Simulation summary

| formula | space group | method | remark | result |
|---|---|---|---|---|
| Bi1 Ga1 In2 S6 | P2₁/m, #11 | r2SCAN+rVV10 | - | energy to give off solid S 0.78 eV per S atom; mass that the first step gives off as S 2.3 % |
| Ge1 S4 Yb2 | P2₁/m, #11 | r2SCAN | the crystal is unstable | energy to give off solid S 0.02 eV per S atom |
| NaScS2 | R-3m | r2SCAN+rVV10 | - | energy to give off solid S 3.80 eV per S atom; mass that the first step gives off as S 12.1 % |
| K1 S2 Sc1 | R3̄m, #166 | r2SCAN+rVV10 | - | energy to give off solid S 3.90 eV per S atom; mass that the first step gives off as S 21.6 % |
| La1 Lu1 S3 | Cmcm, #63 | r2SCAN+rVV10 | - | energy to give off solid S 2.52 eV per S atom; mass that the first step gives off as S 2.0 % |
| K4 S10 Sn2 Zr3 | C2, #5 | r2SCAN+rVV10 | - | energy to give off solid S 1.06 eV per S atom; mass that the first step gives off as S 7.6 % |
| Cu1 K1 S3 Zr1 | Cmcm, #63 | r2SCAN+rVV10 | - | energy to give off solid S 1.78 eV per S atom; mass that the first step gives off as S 8.3 % |
| Na2 S3 Zr1 | C2/m, #12 | r2SCAN | - | energy to give off solid S 2.77 eV per S atom; mass that the first step gives off as S 13.7 % |